At the revTPSS level, L12 titanium trialuminide (ε_[110] = -0.5%, uniaxial) shows a theoretical bandgap of 0.00 eV. Measurements on unstrained TiAl3 (phase not stated) find a band gap of 0 eV (metallic, no gap).
At the PBEsol level, ordered Ba$_{0.75}$Sr$_{0.25}$NiSi (space group I4mm) shows a longitudinal acoustic velocity (polycrystalline average) of 3.115 km/s, a transverse sound velocity v$_t$ of the polycrystalline aggregate of 1.833 km/s and a Debye characteristic temperature from elastic data of 207.2 K.
At the r2SCAN level, ScSbFe$_2$O$_6$ (space group R3) (using the ScSbNi$_2$O$_6$ cell parameters) (remark: without LO-TO splitting) shows a highest-frequency Γ mode without LO–TO splitting of 689 1/cm.
According to MN12-SX, Hf$_3$SSe$_2$Te$_3$ (space group P3m1) (biaxially strained by -4.5% in the (0001) plane) has a density of states N(E) averaged over approximately E$_F$ ± 0.2 eV of 0.179 states/eV per atom.